First-principles data

We ran r2SCAN on HSE06 geometries on Ge on Si's site next to interstitial C in diamond cubic Si (Fd-3m) (charge -1, spin 1/2, about Cs symmetry, nucleus: Si with 4 Si at 2.32 to 2.36 Å, 3.69 Å from the atom with the most spin, mean of 2 alike) and found that its local spin population from Voronoi analysis is 0.026 electrons.

When boron replacing carbon (B_{C}) in 4H-SiC (4H polytype, charge 0, spin 1/2, on the quasi-cubic site of C, about C1 symmetry, nucleus: C with 4 Si at 1.87 to 1.89 Å, 3.07 Å from the atom with the most spin) is calculated with r2SCAN on HSE06 geometries, the local spin population from Voronoi analysis is 0.026 electrons.

We ran PBEsol on HSE06 geometries on lanthanum replacing hafnium (La_{Hf}) in monoclinic HfO2 (P21/c, No. 14) (charge 0, spin 1/2, about C1 symmetry, nucleus: La with 7 O at 2.24 to 2.44 Å, part of the defect, 2.36 Å from the atom with the most spin) and found that its local spin population from Voronoi analysis is 0.028 electrons.